Calculated properties

Formula & Space group & Theory & Result \\
\hline
SmBi3S6 & P21/m & r2SCAN+rVV10 & distance to the next valence band 0.08 eV \\
Nb2WMn & Fm-3m & DFT-r2SCAN & reflectance (450 nm) 56 %; reflectance (550 nm) 64 %; reflectance (633 nm) 67 %; reflectance (650 nm) 67 % \\
SrY3S4 & Cmmm & DFT-r2SCAN & interband ε2 (3 eV) 0.64; interband ε2 (5 eV) 3.6 \\
SrPd4In & F-43m & DFT-r2SCAN & wavelength (dip in reflectance) 560 nm; reflectance (dip in reflectance) 61 % \\
Mn2NbGa & Fm-3m & DFT-r2SCAN & elastic constant (C11) 148 GPa; elastic constant (C12) 96.3 GPa; elastic constant (C44) 94.9 GPa \\
C10H18P2Sn & C2/c & r2SCAN+rVV10 & volume 9.8 Å³/atom \\
LaZr2Ga2 & I4/mmm & DFT-r2SCAN & site moments (La) 0.04 μB; site moments (Zr) 0.51 μB \\
BaAu3In & Cmcm & DFT-r2SCAN & mean interband ε2 from 800 to 2500 nm 44 \\